According to PW91, Li2BiSbO6 in R3 (remark: doubtful) has a directional harmonic mean hole mass ⟨1/mh*⟩⁻¹ of 3.368 m₀. According to MACE-MPA-0 (machine-learned potential), Co3Cu4Pt in P3m1 ((0001) in-plane biaxial strain of +1.6%) has a strain-induced change in total energy of 6.569 meV atom⁻¹ and an average of the two in-plane principal stresses (tension taken as positive) of 5.134 GPa. At the r2SCAN level, L21 Co2FeGe (remark: doubtful) shows a N(E) within ~0.2 eV of EF of 0.154 states/eV per atom and a spin polarisation of the electronic states near the Fermi level of 93.32 %. At the PET-OMat-S (machine-learned potential) level, CdZnW2O8 in P2 shows a volume of 12.4 A^3/atom. According to r2SCAN, GaAlPAs in R3m has a lattice parameter a of 3.937 Å, a lattice constant c of 19.29 Å, a crystal density of 3.899 g/cm3 and a ⟨dNN⟩ of 2.389 Å. At the PBEsol level, Y2PdInSi4 in P4/mmm shows a ΔEf of -0.45 eV/atom. According to PBE, SiO2 in P6222 (applied [11-20]–[1-100] shear of +3%) has a ⟨dNN⟩ of 1.623 Å, a shortest Si nearest-neighbour distance of 1.620 Å and a largest Si–ligand distance in the first coordination shell of 1.627 Å. At the r2SCAN level, Ge2SnSiN4 in I-4 (remark: doubtful) shows a ΔEf of 0.25 eV/atom. According to RPBE, YPtBi in F-43m (+2% uniaxial strain along [111]) has a strain-induced change in total energy of 2.934 meV atom⁻¹ and a uniaxial stress (tension positive) of 1.931 GPa. According to PBE+U, EuCu2GeSe4 in P3121 has a magnetic moment of 0.88 μ_B/atom. At the PBEsol level, NbMo3 in P-1 shows a N(E) within ~0.4 eV of EF of 0.526 states/eV per atom and an energy relative to the ordered P2/m structure of -6.678 meV atom⁻¹. At the rev-vdW-DF2 level, WS2 in P63/mmc (applied [11-20]–[0001] shear of +4.5%) shows a calculated Eg of 0.84 eV. Measurements on unstrained WS2 (layer-type, P63/mmc) find a band gap of 1.35 eV. At the PBEsol level, ordered Zr0.5Ti0.5C in P4/mmm shows a calculated Eg of 0.00 eV. At the PBEsol level, MgZnO2 in P3m1 (on the lattice of CdZnO2) shows a ⟨dNN⟩ of 2.065 Å and an avg. NN distance at the Mg site (4 neighbors) of 2.080 Å. According to PBE, TbFe2SiC in Cmcm has a volume of 13.3 A^3/atom. According to PBEsol, Ti3VO8 in Immm has a volume of 10.2 A^3/atom.